Calculated properties

Compound & Case & Functional & Remark & Result \\
\hline
silicon-doped cubic BN (space group F-43m), 3.12% B-site substitution, 2.7×10²¹ cm⁻³ & regularly spaced neutral dopants, constrained to the pristine r2SCAN cell, no SO coupling & DFT-r2SCAN & not checked against measurements & number of conduction electrons per impurity atom 1 \\
GaAlAs2 (space group P-4m2) with 6.25% of the As atoms replaced by S (1.4×10²¹ cm⁻³) & ordered alloy, periodically repeated neutral dopants, lattice constants fixed at the undoped r2SCAN values, no SOC & HSE06 on r2SCAN geometries & not checked against measurements & number of conduction electrons per impurity atom 1; theoretical band gap Eg of the undoped host 1.824 eV \\
CdTe:I (F-43m, N_I = 4.5×10²⁰ cm⁻³, 3.12% of Te sites) & non-SOC calculation, ordered array of charge-neutral dopants, undoped r2SCAN+rVV10 cell parameters & DFT-r2SCAN & not checked against measurements & number of conduction electrons per impurity atom 1 \\
Al:MgZnO2 (Pmc2₁) at [Al] = 6.6×10²⁰ cm⁻³, i.e. 3.12% of the Zn sites & ordered alloy, periodically repeated neutral dopants, lattice constants fixed at the undoped r2SCAN values, no SOC & DFT-r2SCAN & not checked against measurements & number of conduction electrons per impurity atom 1 \\